DFT results

Q: What does hybrid DFT (HSE06) give for cubic Br6Cs2Th (Fm-3m)?
A: The mean electron effective mass is 1.29 m_e.

Q: What does LDA+U give for cubic Al4CdMnO8 (F-43m)?
A: The mean electron effective mass is 0.34 m_e.

Task: estimate the r2SCAN+D3(BJ) result for Hf2PtS6 (C2/m).
Answer: mean electron effective mass 1.16 m_e

Task: estimate the AK13 result for BaCa4Te3Se2 (Cm) (remark: doubtful).
Answer: mean electron effective mass 0.52 m_e

Task: estimate the DFT (r2SCAN) result for Ga3SiCP2N (Pm) (remark: doubtful).
Answer: mean electron effective mass 0.32 m_e

Q: What does DFT (LDA) give for tetragonal Al2Ga2InN5 (I4mm) (remark: doubtful: the gap is so narrow that the bands may be inverted)?
A: The mean electron effective mass is 0.50 m_e.

Q: What does DFT (r2SCAN) give for orthorhombic Be5MgNiO8 (Immm)?
A: The mean electron effective mass is 0.90 m_e.

Q: What does DFT (r2SCAN) give for Cd2SiGePAs3 (P1)?
A: The mean electron effective mass is 0.07 m_e.

Task: estimate the hybrid DFT (HSE06) result for orthorhombic Ba3Bi2LiNa2Sb (Amm2).
Answer: mean electron effective mass 0.17 m_e

Q: What does HSEsol give for MgCd2ZnTe4 (Cm)?
A: The mean electron effective mass is 0.12 m_e.

Task: estimate the WC result for ilmenite-type MgGeO3 (R-3).
Answer: mean electron effective mass 0.33 m_e

Q: What does DFT (r2SCAN) give for monoclinic CdNb2O6 (C2/m) (remark: doubtful)?
A: The mean electron effective mass is 1.49 m_e.

Q: What does DFT (PBEsol) give for triclinic RbSe3 (P-1) (remark: doubtful: it relaxed to a cell whose proportions differ from the given one's by over 8%)?
A: The mean electron effective mass is 0.71 m_e.

Task: estimate the HSE03 result for orthorhombic Ag3PTe4 (Pmn2_1).
Answer: mean electron effective mass 0.10 m_e

Q: What does DFT (LDA) give for rhombohedral H2HfSe (R-3m)?
A: The mean electron effective mass is 0.45 m_e.

Q: What does rVV10 give for an atomically thin sheet of tetragonal BiFSe2Sr (P4/nmm) (2-layer stack)?
A: The mean electron effective mass is 0.11 m_e.

Task: estimate the DFT (r2SCAN) result for tetragonal MoO12RuSr4Ti2 (I4/mmm).
Answer: mean electron effective mass 0.78 m_e

Task: estimate the DFT (r2SCAN) result for triclinic Br2Pb3SeTe (P-1).
Answer: mean electron effective mass 0.29 m_e

Q: What does LDA+U give for triclinic CaO5PbTi (P-1)?
A: The mean electron effective mass is 0.42 m_e.

Q: What does HSE03 give for an atomically thin sheet of monoclinic BrClZr (P2_1/m) (1-layer) (remark: doubtful)?
A: The mean electron effective mass is 0.55 m_e.

Q: What does DFT (r2SCAN) give for tetragonal NbO4Y (I4_1/amd)?
A: The mean electron effective mass is 1.03 m_e.

Task: estimate the DFT (r2SCAN) result for monoclinic Bi2SSc6Se11 (Pm).
Answer: mean electron effective mass 1.22 m_e

Task: estimate the DFT (PBEsol) result for rhombohedral BiGaO3 (R-3) (remark: doubtful: it relaxed to a cell whose proportions differ from the given one's by over 8%).
Answer: mean electron effective mass 0.95 m_e

Task: estimate the SCAN result for SrCa4Bi2O2 (Pmm2).
Answer: mean electron effective mass 0.17 m_e

Q: What does hybrid DFT (HSE06) give for tetragonal AgAlLiScSe4 (I-4)?
A: The mean electron effective mass is 0.75 m_e.

Task: estimate the GAM result for monoclinic AlCuSTe (Cc).
Answer: mean electron effective mass 0.17 m_e

Task: estimate the DFT (LDA) result for monoclinic Ba2CaLi4P4Sr (C2/m) (remark: doubtful).
Answer: mean electron effective mass 0.44 m_e

Q: What does HSE06+D3(BJ) give for a sheet of At2Br (C2) (1 layer)?
A: The mean electron effective mass is 5.61 m_e.

Q: What does DFT (LDA) give for monoclinic O6TaVZn (Cm) (remark: doubtful)?
A: The mean electron effective mass is 2.72 m_e.

Q: What does DFT (LDA) give for monoclinic AsF6K (C2/m)?
A: The mean electron effective mass is 0.86 m_e.

Q: What does DFT (r2SCAN) give for orthorhombic BrCs2I3Pb (Immm)?
A: The mean electron effective mass is 0.22 m_e.

Task: estimate the DFT (LDA) result for an atomically thin sheet of rhombohedral CdCl2 (R-3m) (5-layer stack).
Answer: mean electron effective mass 0.35 m_e